First-principles data

## a free-standing (101) film of 3 cation layers cut from monoclinic (P21/c) HfO2, bare
r²SCAN+rVV10 results
remark: this method missed its lab check; the film left that phase as it relaxed, and what it became depends on the search
cation layer 1–2 spacing change vs. bulk (layer 1 at surface, avg. of both sides): -10.5 %

## unsupported 5-cation-layer ZrO2 (100) slab cleaved from the tetragonal P42/nmc phase, indices in the a, b, c = 3.6, 3.6, 5.2 Å setting, adsorbate-free
r²SCAN+rVV10 results
remark: this method missed its lab check
cation layer 1–2 spacing change vs. bulk (layer 1 at surface, avg. of both sides): -24.2 %
cation layer 2–3 spacing change vs. bulk (layer 1 at surface, avg. of both sides): 11.7 %

## M-phase (P21/c) Hf0.5Zr0.5O2 (011) film with 3 layers of metal ions and vacuum on both sides, Hf and Zr ordered on alternating planes, unpassivated
r²SCAN+rVV10 results
remark: this method missed its lab check
Δd_1,2/d_bulk (cation layers counted from the higher-vacuum-level face): -6.5 %
Δd_2,3/d_bulk (cation layers counted from the higher-vacuum-level face): -5.1 %